According to HSE, the point defect Na_{In} (11-fold site) in Ni2In3 (space group P-3m1, #164) (1 in 27) has a D(E) averaged from about 0.4 eV below to about 0.4 eV above E_F of 0.263 states/eV per atom.

According to r²SCAN, the point defect Zn_{In} in Zr6PdIn (space group Pm-3, #200) (1 in 4) has a substitutional energy of 0.65 eV.

At the r²SCAN level, the point defect As_{Te} (next to 2 Mn and 1 Ti) in a sheet of Ti2MnTe6 (1 in 18) (remark: doubtful) shows a spin polarisation near the Fermi level of 32.92 % and a net spin magnetisation per cell of 9.537 μB.

At the r²SCAN level, Mn2FeGe (space group F-43m, #216) shows a magnetization M of 2.03 Bohr magnetons per atom.

At the HSE12s level, Hf3Cu (space group P4/mmm, #123) shows a D(E) averaged from about 0.4 eV below to about 0.4 eV above E_F of 0.766 states/eV per atom.

According to HSE, Cd5OS4 (space group I-4m2) has an atomic volume of 23.3 A^3/atom.

At the r2SCAN+rVV10 level, a nanosheet of PdTa2Te6 (space group C2/m, #12) (1 layer) shows an average nearest-neighbor distance of 2.714 Å, a distance between the outermost atomic planes of 4.211 Å, a unit cell dimension a of 3.597 Å and a unit cell dimension b of 20.26 Å.

At the HSE level, the (100) surface of Cs2RbMnO4 (space group Imm2, #44) (15.7 Å film) shows an E_vac − E_CBM of 1.57 eV.

At the r²SCAN level, the point defect Ru_{Rh} in KSrRhH6 (space group F-43m, #216) (1 in 8) shows a unit cell dimension a of 7.742 Å, an average distance from the dopant site to its 6 nearest neighbors of 1.713 Å and a volume change per atom of 0.394 %.

At the r²SCAN level, the (10-11) surface of Hf3N2 (space group R-3c, #167) (6.8 Å film) shows a calculated band gap E_g of 0.00 eV.

At the HSE12s level, Sb substituting for Ge (next to 2 Ni and 1 Pt) in Zr2PtNiGe4 (space group Pm) (1 in 16) shows a D(E) averaged from about 0.4 eV below to about 0.4 eV above E_F of 0.407 states/eV per atom.

According to HSE, the point defect Ca_{K} (site 4 of 4) in K4SnO4 (space group P-1, #2) (1 in 16) has a substitutional energy of -0.75 eV.

At the HSE level, a sheet of TlCrO2Cl2 (space group Pmm2) (1 layer) (remark: doubtful) shows an E_vac − E_CBM of 5.48 eV.

According to rMS-RPBEl, Sb4S3Te3 (space group P2/m) (remark: doubtful: it includes the strain energy of another functional's geometry) has a formation energy from the elements of -0.07 eV per atom.

According to MS1, the point defect Ga_{Sn} (site 2 of 2) in TaSn2PtSe8 (space group P3m1, #156) (25% Ga) has a D(E) averaged from about 0.4 eV below to about 0.4 eV above E_F of 0.324 states/eV per atom.

According to r2SCAN+SOC, Ag3Cu4 (space group R-3m, #166) (remark: doubtful: it includes the strain energy of another functional's geometry) has a formation energy from the elements of 0.11 eV per atom.

At the mBEEF level, the point defect Nb_{Ta} (next to 4 Co and 8 Ru) in Ta2Ru5Co (space group P4/mmm, #123) (25% Nb) shows a D(E) averaged from about 0.4 eV below to about 0.4 eV above E_F of 1.073 states/eV per atom.

At the MS-PBEl level, the (110) surface of Zr4VN4 (space group I4/m, #87) (9.8 Å film) shows a workfunction of 2.30 eV.

According to LDA, the (010) surface of Mg2Ga2Al3 (space group C2/m, #12) (10.1 Å film) has a workfunction of 4.37 eV.

According to r²SCAN, the neutral point defect N_{i} in ordered Mg0.5Zn0.5Sc (space group P4mm, #99) (32-atom cell) has a maximum host-atom displacement Δr_max of 0.248 Å.

At the LDA level, the (110) surface of Ba5Ga (space group P4/mmm, #123) (11.7 Å film) (remark: doubtful: it includes the strain energy of another functional's geometry) shows an E_surf of 0.61 J/m^2.

According to r²SCAN, Fe4Pd4Ni (space group I4/mmm, #139) has a calculated band gap E_g of 0.00 eV.

According to LDA, the neutral point defect V_{Mo} in filled beta-Mn-type Mo3Ni2N (24-atom cell, from the pure elements) (remark: doubtful: it includes the strain energy of another functional's geometry) has a ΔE_f of 3.00 eV.

According to SCAN+rVV10, a neutral Sb vacancy in Pd6InSb (space group P4/mmm) (32-atom cell, from the pure elements) (remark: doubtful: it includes the strain energy of another functional's geometry) has a ΔE_f of 3.77 eV.